Computed values

1. LaGa6Zn (P4/mmm): r2SCAN+SOC density of states within about 0.2 eV of the Fermi energy 0.309 states/eV per atom
2. K2SnNbO6 (Fm-3m): DFT (LDA) density of states within about 0.2 eV of the Fermi energy 0.481 states/eV per atom
3. Nb3CoAl3Ga2 (P-62m), in the unit cell of Nb3CoAl3Si2: DFT (LDA) density of states within about 0.2 eV of the Fermi energy 1.046 states/eV per atom, largest local magnetic moment (spin contribution) 0.000 μB
4. Be5Zr (P6/mmm): WC+SOC density of states within about 0.2 eV of the Fermi energy 0.292 states/eV per atom
5. TiPt2In (Fm-3m), in the unit cell of TiNi2In: DFT-HSE06 density of states within about 0.2 eV of the Fermi energy 0.522 states/eV per atom, mean Fermi speed 5.937 10⁵ m/s
6. D019 WCo3, ε_[0001] = -1%, uniaxial: LDA+SOC density of states within about 0.2 eV of the Fermi energy 0.926 states/eV per atom, largest local magnetic moment (spin contribution) 0.213 μB, maximum on-site orbital magnetic moment (absolute value) 0.008 μB
7. Au2Si (Cmcm): sX-LDA density of states within about 0.2 eV of the Fermi energy 0.158 states/eV per atom
8. YRuAl (P-6m2): DFT (LDA) density of states within about 0.2 eV of the Fermi energy 0.639 states/eV per atom, mean Fermi speed 4.773 10⁵ m/s
9. W2GaC (P63/mmc): optB88-vdW density of states within about 0.2 eV of the Fermi energy 0.557 states/eV per atom
10. InNiF6 (R-3): N12 density of states within about 0.2 eV of the Fermi energy 0.519 states/eV per atom, spin polarization P close to the Fermi level 100 %, largest local magnetic moment (spin contribution) 0.791 μB
11. Pt5Ag3 (R-3m), on the lattice of Pt5Pd3: MS0 density of states within about 0.2 eV of the Fermi energy 0.681 states/eV per atom
12. ZrGaInAl (Pmmm): HSE12s density of states within about 0.2 eV of the Fermi energy 0.452 states/eV per atom, mean Fermi speed 6.782 10⁵ m/s